First-principles data

tetragonal Fe6WMoSi4 [#139] / r2SCAN / mass density: 9.107 g/cc / mean nearest-neighbor separation: 2.382 angstrom / cell length a: 3.844 angstrom / c: 17.95 angstrom / average distance from W to its 12 nearest neighbors: 2.656 angstrom / average distance from Mo to its 12 nearest neighbors: 2.656 angstrom
triclinic Nb2Ta2As7P [#1] / r2SCAN / mass density: 8.557 g/cc / mean nearest-neighbor separation: 2.571 angstrom / cell length a: 4.957 angstrom / b-axis length: 6.817 angstrom / c: 7.003 angstrom / average distance from As to its 6 nearest neighbors: 2.730 angstrom
tetragonal Cr2V5Ta [#139] / PBEsol / mass density: 8.573 g/cc / mean nearest-neighbor separation: 2.538 angstrom / cell length a: 4.163 angstrom / c: 12.06 angstrom / average distance from V to its 8 nearest neighbors: 2.584 angstrom / average distance from Ta to its 8 nearest neighbors: 2.633 angstrom
Zr2SOH2Br2 [Pm] / r2SCAN+D3(BJ) / mass density: 4.755 g/cc / mean nearest-neighbor separation: 2.251 angstrom / average distance from S to its 6 nearest neighbors: 2.621 angstrom / average distance from O to its 6 nearest neighbors: 2.237 angstrom
Ta3CuPd [Fmm2] / r2SCAN / mass density: 14.65 g/cc / mean nearest-neighbor separation: 2.733 angstrom / average distance from Pd to its 14 nearest neighbors: 2.918 angstrom / average distance from Cu to its 14 nearest neighbors: 2.899 angstrom
monoclinic Ag2RbCsS6 [#5] / HSE06 / mass density: 3.419 g/cc / mean nearest-neighbor separation: 2.409 angstrom / cell length a: 6.277 angstrom / b-axis length: 13.39 angstrom / c: 7.655 angstrom / lattice parameter β (conventional cell): 109.0 °
monoclinic ordered MoTe1.5S0.5 [#8] / r2SCAN+rVV10 / mass density: 6.884 g/cc / mean nearest-neighbor separation: 2.562 angstrom / cell length a: 11.92 angstrom / b-axis length: 6.877 angstrom / c: 8.104 angstrom / lattice parameter β (conventional cell): 118.2 °
tetragonal ordered Sn0.5Ge0.5Pb3 [#111] / r2SCAN / mass density: 7.724 g/cc / mean nearest-neighbor separation: 2.863 angstrom / cell length a: 6.723 angstrom / c: 6.825 angstrom / average distance from Pb to its 4 nearest neighbors: 2.948 angstrom
monoclinic Al2In4P2SbAs3 [#6] / r2SCAN / mass density: 4.796 g/cc / mean nearest-neighbor separation: 2.519 angstrom / cell length a: 7.299 angstrom / b-axis length: 4.217 angstrom / c: 10.37 angstrom / lattice parameter β (conventional cell): 90.05 °
LuSc3HfN4 [Cm] / r2SCAN / mass density: 7.557 g/cc / mean nearest-neighbor separation: 2.184 angstrom / cell length a: 10.19 angstrom / b-axis length: 4.583 angstrom / c: 7.198 angstrom / lattice parameter β (conventional cell): 134.6 °
monoclinic PtPd3Nb4Ge4 [#6] / r2SCAN / mass density: 10.24 g/cc / mean nearest-neighbor separation: 2.542 angstrom / cell length a: 6.546 angstrom / b-axis length: 3.832 angstrom / c: 7.605 angstrom / lattice parameter β (conventional cell): 90.37 °
Ti3CuZn2CdSi2 [Amm2] / r2SCAN / mass density: 6.184 g/cc / mean nearest-neighbor separation: 2.502 angstrom / cell length a: 3.839 angstrom / b-axis length: 10.90 angstrom / c: 6.500 angstrom / average distance from Ti to its 15 nearest neighbors: 2.977 angstrom